First-principles data

When tetragonal LaPdSb2 [P4/nmm, No. 129] is calculated with r2SCAN+rVV10, the calculated band gap is 0.0 eV.
When Sr5Au3 [I4/mcm] is calculated with DFT-r2SCAN, the interband ε2 (3 eV) is 1.4 and the interband ε2 (5 eV) is 4.6.
When monoclinic C10H8MnO6 [C2/c, No. 15] is calculated with r2SCAN+rVV10, the field gradient Vzz (Mn) is -4.16 ×10²¹ V/m², the field gradient's asymmetry (Mn) is 0.84, the quadrupole coupling size (Mn) is 33.2 MHz and the highest NQR line (Mn) is 9.02 MHz.
When orthorhombic Sc3IrZn [Cmcm, No. 63] is calculated with DFT-r2SCAN, the elastic constant (C11) is 169 GPa, the elastic constant (C12) is 67.4 GPa, the elastic constant (C13) is 59.8 GPa, the elastic constant (C22) is 120 GPa, the elastic constant (C23) is 69.0 GPa and the elastic constant (C33) is 169 GPa.
We ran DFT-r2SCAN on monoclinic Sc4NiGa [C2/c, No. 15] and found that its site moments (Ni) is -0.06 μB.
When tetragonal Sr2La2MgMnO8 [P4/mmm, No. 123] is calculated with r2SCAN+U, the electron effective mass is 0.43 electron masses.
We ran DFT-r2SCAN on hexagonal SrAs2O6 [P63/mcm, No. 193] and found that its electron effective mass is 0.50 electron masses.
When Rb4Ce3SbSe8 [R-3m] is calculated with r2SCAN+rVV10, the energy above hull is 14 meV/atom, the cohesive energy is 4.25 eV/atom, the density is 4.87 g/cm³ and the formation energy with spin-orbit coupling is -1.700 eV/atom.
We ran DFT-r2SCAN on Sr2Ga5Al3 [P-4m2] and found that its volume is 21 Å³ per atom.
We ran DFT-r2SCAN on (H3O)Br·H2O [P21/c] and found that its r2SCAN gap without the coupling is 5.03 eV.
When orthorhombic V4Cr3Ru [Pmmm, No. 47] is calculated with DFT-r2SCAN (remark: metallic, and in good metals electrons carry most of the heat), the bulk over shear modulus is 1.78, the longitudinal sound speed is 6.10 km/s, the transverse sound speed is 3.46 km/s, the mean sound speed is 3.85 km/s, the Debye temperature is 489 K and the minimum lattice thermal conductivity is 1.3 W/(m K).
When Zr3Ni4Si4 [Immm] is calculated with DFT-r2SCAN, the absorption of a small sphere in water (400 to 700 nm) is 13 μm²/μm³ and the absorption of a small sphere in water (700 to 1350 nm) is 4.4 μm²/μm³.
We ran r2SCAN+rVV10 on triclinic C24H24Cl6Sb [P-1, No. 2] and found that its interband ε2 (3 eV) is 0.52 and its interband ε2 (5 eV) is 0.93.
When monoclinic NaNpBr5 [C2/c, No. 15] is calculated with r2SCAN+rVV10 shifted to the HSE06 gap, the refractive index at long wavelengths is 1.88, the electronic permittivity is 3.54, the refractive index at 589 nm is 1.95, the birefringence at long wavelengths is 0.101, the birefringence at 589 nm is 0.125 and the Abbe number is 16.
When tetragonal Fr3FeCl5 [I4/mcm, No. 140] is calculated with r2SCAN+U+rVV10, the other spins edge below the valence band top is 0.86 eV and the other spins edge above the conduction band bottom is 0.88 eV.
We ran DFT-r2SCAN on hexagonal Co5Pt [P-62m, No. 189] and found that its plasma frequency is 5.90 eV, its rms Fermi velocity is 4.30 ×10⁵ m/s, its resistivity times mean free path is 7.93 ×10⁻¹⁶ Ω m², its lowest plasma frequency is 5.72 eV, its highest plasma frequency is 5.99 eV and its resistivity times mean free path along best axis is 6.48 ×10⁻¹⁶ Ω m².